First-principles data

Calculations on a surface Mo atom (bonded to H and 10 Mo, and to Si of the adsorbate; level with the adsorbate-free surface's top heavy atom; one of 3 alike) beside the adsorbed product of the step SiH2* → SiH* + H* (earlier: SiH4 dissociates at its bond to H, then the fragment gives H to the face) on pristine molybdenum (110) substrate (coverage 0.89 per nm²) with PBEsol ΔSCF on r²SCAN+rVV10 geometries (remark: its lab check passed, but had no case like this; the product may have lower forms) yield a core-level Mo 3d5/2 binding energy (from the Fermi level, calibrated to one measured line) of 227.67 eV and a core-level Mo 3d5/2 binding-energy shift (relative to the substrate's own line) of -0.23 eV.